DFT results

We ran GAM on a (110)-oriented surface of W$_{3}$Ta$_{4}$Ti$_{4}$ [C2/m, #12] (t$_{film}$ = 8.9 Å) and found that its work function Φ is 4.2 eV.